Computed values

| Crystal | Space group | System | Method | Remark | Result |
|---|---|---|---|---|---|
| As | Im-3m | - | r²SCAN | doubtful: it includes the strain energy of another functional's geometry | energy per atom referenced to the Pm-3m structure 468.2 meV per atom |
| GdScO3 | P3m1, No. 156 | - | LAK | - | electron effective mass m* 1.05 m₀ |
| orthorhombic TiNiSi | Pnma, No. 62 | -3% uniaxial strain along [010] | GGA-PBE | - | maximum distance from Si to its first-shell neighbors 2.616 Å; mean ε_trans 1.010 % |
| CaScMn2O6 | Pmn2_1, No. 31 | - | PBE+U | - | formation energy per atom -2.73 eV atom⁻¹ |
| SiO2 | Pna2_1, No. 33 | -1.5% biaxial strain in the (001) plane | SCAN | doubtful | hole effective mass (harmonic mean over directions) 3.810 m₀ |
| Ti2GeO6 | C2, No. 5 | - | GGA-PBE | without LO-TO splitting | highest optical phonon frequency at Γ 932 cm^-1 |
| FeSb | Cmcm, No. 63 | +0.5% biaxial strain in the (001) plane | GGA-PBEsol | - | density of states within about 0.4 eV of the Fermi energy 0.839 states/eV per atom; highest spin magnetic moment among all atomic sites 1.470 μ_B; strain energy per atom 0.563 meV per atom; average of the two in-plane principal stresses (tension taken as positive) 1.093 GPa |
| In4P3As | Cm, No. 8 | +1.5% biaxial strain in the (001) plane, other dimensions held | GFN1-xTB (tight binding) | - | strain energy per atom 5.165 meV per atom; average of the two in-plane principal stresses (tension taken as positive) 1.988 GPa |